First-principles data

compound, symmetry, case, functional, remark, result, lab value
trigonal GaIn2ScN4, "P3m1, No. 156", 2.5 GPa, PBE, doubtful, mean electronic relative permittivity 7.465; long-wavelength refractive index (mean over directions) 2.732, -
gallium nitride, -, -, PW91, -, mean electronic relative permittivity 5.953; long-wavelength refractive index (mean over directions) 2.440, "electronic permittivity = 5.35 (wurtzite, high-frequency), refractive index = 2.3 (wurtzite, infrared)"
trigonal InBN2, "P3m1, No. 156", -, PBEsol, doubtful, mean electronic relative permittivity 8.168, -
Na6S5O, P31m, "-1.5% biaxial strain in the (0001) plane, other dimensions held", PBEsol, doubtful, mean electronic relative permittivity 3.765; long-wavelength refractive index (mean over directions) 1.940, -
orthorhombic SnGeO4, "Cmmm, No. 65", -1.5% axial strain in the [010] direction, PBE, doubtful, mean electronic relative permittivity 4.811, -
monoclinic AlSc2GaN4, "P2/m, No. 10", -, PBE, doubtful, mean electronic relative permittivity 8.491; long-wavelength refractive index (mean over directions) 2.914, -
orthorhombic Sn2LaKO6, "Pmm2, No. 25", -, PBE, -, mean electronic relative permittivity 4.732; long-wavelength refractive index (mean over directions) 2.175; lowest optical phonon at the zone centre (negative if imaginary) 14.59 cm⁻¹, -
ScAlN2, P3m1, at 6 GPa, LDA, -, mean electronic relative permittivity 5.924, -
trigonal selenium, "P3221, No. 154", "biaxially strained by -3.6% in the (10-10) plane, cell otherwise fixed", PBE+D3(BJ), doubtful, mean electronic relative permittivity 27.05, "unstrained Se (trigonal, P3121): electronic permittivity = 12 (along c, far-infrared reflectivity)"
tetragonal ZnCdS2, "P-4m2, No. 115", "+2% strain along [110], no Poisson relaxation", LDA, doubtful, mean electronic relative permittivity 6.393; long-wavelength refractive index (mean over directions) 2.528, -
trigonal PbSiC2, "P3m1, No. 156", -, PBE, doubtful, mean electronic relative permittivity 11.05, -
monoclinic PtHfS4, "P2/m, No. 10", +0.8% (100) biaxial strain, PBE+D3(BJ), doubtful, mean electronic relative permittivity 12.40; long-wavelength refractive index (mean over directions) 3.522, -